Simulation summary

* L12 Fe3Pt, (111) face, 6.4-Å-thick slab: PBE average DOS within approximately ±0.2 eV of the Fermi level 1.277 states/eV per atom, spin polarization ratio near the Fermi energy -63.92 %, maximum atom-resolved spin moment 2.840 Bohr magnetons
* BaMg2Tl (Fm-3m, #225), (110) face, 5.4-Å-thick slab: PBEsol (remark: doubtful) average DOS within approximately ±0.2 eV of the Fermi level 0.871 states/eV per atom
* S-phase MgCuAl2, (001) face, 7.1-Å-thick slab: PBE+D3(BJ) average DOS within approximately ±0.2 eV of the Fermi level 0.368 states/eV per atom
* CaBe2Ge2 (P4/nmm, #129), (100) face, 4.0-Å-thick slab: PBE+D3(BJ) (remark: doubtful: the k-mesh, or the interpolation on it, may be too coarse) average DOS within approximately ±0.2 eV of the Fermi level 0.380 states/eV per atom
* MoSiC2 (P63mc), (11-20) surface, 7.7 Å film: PBEsol average DOS within approximately ±0.2 eV of the Fermi level 0.512 states/eV per atom
* Fe3CoPdNi (Amm2, #38), (010) face, 7.4-Å-thick slab: r2SCAN+rVV10 average DOS within approximately ±0.2 eV of the Fermi level 0.830 states/eV per atom, spin polarization ratio near the Fermi energy -64.80 %, maximum atom-resolved spin moment 3.222 Bohr magnetons
* RhCo2Pt3 (P4/mmm): PBE average DOS within approximately ±0.2 eV of the Fermi level 1.339 states/eV per atom, spin polarization ratio near the Fermi energy -17.47 %, maximum atom-resolved spin moment 1.977 Bohr magnetons
* PdTeSe (P3m1, #156), (11-20) face, 5.9-Å-thick slab: r2SCAN+rVV10 average DOS within approximately ±0.2 eV of the Fermi level 0.302 states/eV per atom
* CrFeTe2 (P-3m1, #164), (11-20) face, 6.0-Å-thick slab: LDA average DOS within approximately ±0.2 eV of the Fermi level 1.031 states/eV per atom, spin polarization ratio near the Fermi energy -38.66 %, maximum atom-resolved spin moment 3.439 Bohr magnetons
* VSnSe4 (P2/m, #10): PBE+D3(BJ) average DOS within approximately ±0.2 eV of the Fermi level 0.558 states/eV per atom, spin polarization ratio near the Fermi energy 48.09 %, maximum atom-resolved spin moment 0.931 Bohr magnetons
* LaRhSi3 (I4mm): PBEsol average DOS within approximately ±0.2 eV of the Fermi level 0.357 states/eV per atom
* alpha-lanthanum dicarbide, (001) face, 9.8-Å-thick slab: LDA average DOS within approximately ±0.2 eV of the Fermi level 0.363 states/eV per atom
* hcp Co (P63/mmc), (0001) surface, 14.1 Å film: WC average DOS within approximately ±0.2 eV of the Fermi level 0.910 states/eV per atom, spin polarization ratio near the Fermi energy -64.67 %, maximum atom-resolved spin moment 1.746 Bohr magnetons
* CaMn2Ge2 (I4/mmm), (100) surface, 5.9 Å film: LDA average DOS within approximately ±0.2 eV of the Fermi level 0.777 states/eV per atom, spin polarization ratio near the Fermi energy -26.73 %, maximum atom-resolved spin moment 3.340 Bohr magnetons
* antimony, film with its surfaces parallel to the (0001) planes, roughly 15 angstroms thick: LDA average DOS within approximately ±0.2 eV of the Fermi level 0.115 states/eV per atom
* AgCuIn4 (Cmme, #67), (110) face, 9.4-Å-thick slab: PBEsol average DOS within approximately ±0.2 eV of the Fermi level 0.420 states/eV per atom
* D019 NbCo3: rSCAN average DOS within approximately ±0.2 eV of the Fermi level 0.848 states/eV per atom
* Mg3Cd (Pm-3m, #221), (111) face, 10.2-Å-thick slab: PBEsol average DOS within approximately ±0.2 eV of the Fermi level 0.480 states/eV per atom
* CdAl (R-3m), (10-10) surface, 3.4 Å film: PBEsol (remark: doubtful) average DOS within approximately ±0.2 eV of the Fermi level 0.494 states/eV per atom
* TaNbGa6 (C2/m), (010) surface, 5.7 Å film: PBE average DOS within approximately ±0.2 eV of the Fermi level 0.487 states/eV per atom
* CoAuSi4 (R-3m, #166), (11-20) face, 7.8-Å-thick slab: PBEsol average DOS within approximately ±0.2 eV of the Fermi level 0.403 states/eV per atom
* platinum digermanide, film with its surfaces parallel to the (100) planes, t ≈ 12 Å, outermost Ge atoms replaced with Pb: PBE average DOS within approximately ±0.2 eV of the Fermi level 0.532 states/eV per atom
* NaCl-type lutetium bismuthide, (001) face, 9.2-Å-thick slab: LDA average DOS within approximately ±0.2 eV of the Fermi level 0.154 states/eV per atom
* titanium hydride, film with its surfaces parallel to the (111) planes, roughly 10 angstroms thick: WC average DOS within approximately ±0.2 eV of the Fermi level 0.750 states/eV per atom
* CdSnAs2 (R-3m), (11-20) surface, 6.0 Å film: PBEsol average DOS within approximately ±0.2 eV of the Fermi level 0.790 states/eV per atom
* AuSn2Sb2 (Aea2, #41): PBEsol (remark: doubtful) average DOS within approximately ±0.2 eV of the Fermi level 0.490 states/eV per atom
* TaNbC2 (R-3m, #166), (11-20) face, 7.8-Å-thick slab: LDA average DOS within approximately ±0.2 eV of the Fermi level 0.530 states/eV per atom
* Hf2ZrNb2S10 (Cm, #8), two-dimensional (2D) nanosheet, 1 layer thick: PBE+D3(BJ) (remark: doubtful) average DOS within approximately ±0.2 eV of the Fermi level 0.340 states/eV per atom
* TiSiGe (C2/m, #12), (100) face, 20.6-Å-thick slab: r²SCAN average DOS within approximately ±0.2 eV of the Fermi level 0.300 states/eV per atom
* IrCo (R-3m): WC (remark: not the ground state) average DOS within approximately ±0.2 eV of the Fermi level 1.438 states/eV per atom, average electron speed at the Fermi level 3.832 10⁵ m/s, spin polarization ratio near the Fermi energy -10.24 %, maximum atom-resolved spin moment 1.463 Bohr magnetons
* rocksalt hafnium nitride, (001) face, 18.2-Å-thick slab: WC average DOS within approximately ±0.2 eV of the Fermi level 0.303 states/eV per atom
* purple plague (AuAl2) (Fm-3m), (111) surface, 6.9 Å film: LDA average DOS within approximately ±0.2 eV of the Fermi level 0.585 states/eV per atom